Computed values

## Sc$_2$CrAuC (#123)
r2SCAN results
DOS(E$_F$) (with SOC): 0.38 per eV per atom

## VNi$_2$Ir$_8$ (#12)
r2SCAN results
DOS(E$_F$) (with SOC): 0.92 per eV per atom
binding energy per atom relative to free atoms (SOC included): 6.06 eV atom⁻¹

## Ni$_8$Al$_2$Sn (#12)
r2SCAN results
DOS(E$_F$) (with SOC): 0.76 per eV per atom

## Pt12Zn3Al (P4/mmm)
r2SCAN results
DOS(E$_F$) (with SOC): 0.89 per eV per atom
binding energy per atom relative to free atoms (SOC included): 4.79 eV atom⁻¹

## Zr$_2$RhAu (#38)
r2SCAN results
DOS(E$_F$) (with SOC): 0.63 per eV per atom

## Sc$_3$Au$_4$Sn$_4$ (#71)
r2SCAN results
DOS(E$_F$) (with SOC): 0.30 per eV per atom

## Tl$_2$Mn$_2$VTe$_6$ (#12)
r2SCAN+rVV10 results
DOS(E$_F$) (with SOC): 0.46 per eV per atom

## AgGeTe4 (P21/m)
r2SCAN+rVV10 results
DOS(E$_F$) (with SOC): 0.39 per eV per atom

## Ca6Au5Ga (Immm)
r2SCAN results
DOS(E$_F$) (with SOC): 0.51 per eV per atom

## Ir2AgZn9 (P4/mmm)
r2SCAN results
DOS(E$_F$) (with SOC): 0.27 per eV per atom

## CuAuGa (#40)
r2SCAN results
DOS(E$_F$) (with SOC): 0.28 per eV per atom

## HfTiCu2 (Pmmn)
r2SCAN results
DOS(E$_F$) (with SOC): 0.52 per eV per atom
binding energy per atom relative to free atoms (SOC included): 4.72 eV atom⁻¹